Computed values

| Formula | System | Method | Highest harmonic wavenumber [cm-1] |
|---|---|---|---|
| aqueous [PtCl2(OH)4]²⁻ | octahedral, singlet | B3LYP-D4/C-PCM with no outer waters | 3785 |
| aqueous-phase [Hf(C₂H₅O₇P₂)(OH)(H₂O)₃] | pentagonal bipyramidal, singlet, ligand bound by 3 phosphoryl O, protonated at alcohol O and phosphoryl O; ligand, in any protonation state: 1-hydroxyethane-1,1-diphosphonate | B3LYP-D4/C-PCM with no outer waters | 3908 |